Calculated properties

| Compound | Symmetry | experiment | Method | Result |
|---|---|---|---|---|
| tetragonal Cr5Si3 | - | formation enthalpy = -270 kJ/mol | r2SCAN | E_form -0.19 eV atom⁻¹ |
| trigonal HgCdTe2 | P3m1 | - | r²SCAN+rVV10 shifted to the HSE06 gap | static index of refraction (electronic only) 3.07; clamped-ion dielectric permittivity ε(∞) 9.44; real refractive index (589 nm) 3.19; birefringence Δn at long wavelengths 0.083; optical birefringence at 589 nm 0.001; photon energy hν at the 1 per micron onset of direct absorption 0.66 eV |
| tetragonal Ta5GaGe2 | I4/mcm | - | r2SCAN | CIELAB lightness L* 77; a* value 0.00; b* coordinate in CIELAB colour space 3; C* 3 |
| hexagonal ZrCuSn | P6_3/mmc | - | r2SCAN | interband ε2 at 0.5 eV 21; interband ε2 at 0.75 eV 29; interband ε2 at 1 eV 31; interband ε2 at 1.25 eV 27; interband ε2 at 1.5 eV 23; interband ε2 at 2 eV 17 |